Calculations on P-6m2 ZrTe(10-10) on Fm-3m CaO(100) with r2SCAN+rVV10 yield a shortest film–substrate distance of 3.50 angstrom and a potential step due to the interface dipole of 0.419 eV.